Computed values

compound & symmetry & system & method & result & observed \\
\hline
In2La6N & Fm-3m & - & PET-OMat-S (machine-learned potential) & aggregate compressional wave velocity V_P 3.156 km/s; transverse elastic wave velocity in the polycrystal 1.719 km/s; θ_D^el 183.1 K & - \\
Cl2PtTe & P-1 & 2D sheet, number of layers: 1 & rVV10 & conduction-band effective mass 0.91 m₀ & - \\
potassium hydrogen selenite & P-1 & - & r²SCAN+D4 & ΔH_f -1.32 eV/atom & KHSeO3 (phase not stated): formation enthalpy = -773.49 kJ/mol, or -1.3361 eV/atom (polycrystal, 298.15 K, solution calorimetry) \\
NbMoAl6 & C2/m & (010) surface, 9.7 Å film & LDA & magnetic moment per atom 0.00 μB/atom & - \\
(1 0 0)-oriented LaMg2Zn2 surface & I4/mmm & 6.5 Å thick layer & r2SCAN & workfunction 3.29 eV & - \\
(0 1 0)-oriented cesium tin fluoride surface & Pnma & 6.8 Å thick layer & PBEsol & electron affinity χ 1.84 eV & - \\
InPd & P6/mmm & neutral native Pd interstitial, 36-atom simulation cell & PBEsol & density of electronic states g(E) within roughly 0.4 eV on either side of the Fermi level 0.386 states/eV per atom & - \\
titanium & P6/mmm & Sn substitutional (14-fold site), 1 out of 36 & PBEsol & substitutional energy -1.15 eV & - \\